With TPSSh, we obtain for CdSrH4F8 (F222) (remark: doubtful: it includes the strain energy of another functional's geometry) an alloy formation enthalpy from the Fddd parent compounds SrH2F4 and CdH2F4 of 2.305 meV/atom.